[hybrid DFT (HSE06)] rhombohedral KMg₄As₃ (R3̄m), with the lattice vectors of KMg₄Sb₃: lowest optical phonon at the zone centre (negative if imaginary) = 42.44 cm⁻¹
[rVV10] monoclinic Sn₃O₄ (P2₁/c), (100) biaxial strain, ε = +2.4%: lowest optical phonon at the zone centre (negative if imaginary) = 70.28 cm⁻¹
[rVV10] rhombohedral CaTlSCl (R3m): lowest optical phonon at the zone centre (negative if imaginary) = 61.01 cm⁻¹
[DFT-PBEsol] tetragonal NaBTiO₄ (I4̄): lowest optical phonon at the zone centre (negative if imaginary) = 121.8 cm⁻¹, mean electronic relative permittivity = 3.280, long-wavelength refractive index (mean over directions) = 1.811, birefringence (extraordinary less ordinary index) = -0.007
[PET-OMAD-S (machine-learned potential)] Ir3PtSi4 (P4/mmm): lowest optical phonon at the zone centre (negative if imaginary) = 26.83 cm⁻¹
[hybrid DFT (HSE06)] orthorhombic NbRh₂ (Cmmm): lowest optical phonon at the zone centre (negative if imaginary) = 88.24 cm⁻¹
[PET-MAD-S 1.6 (machine-learned potential)] monoclinic Pd₃PtPb₄ (Pm), with the lattice vectors of Pd₃PtSn₄: lowest optical phonon at the zone centre (negative if imaginary) = 58.73 cm⁻¹
[PET-MAD-S 1.6 (machine-learned potential)] rhombohedral LiNa₂BiBr₆ (R3): lowest optical phonon at the zone centre (negative if imaginary) = 36.16 cm⁻¹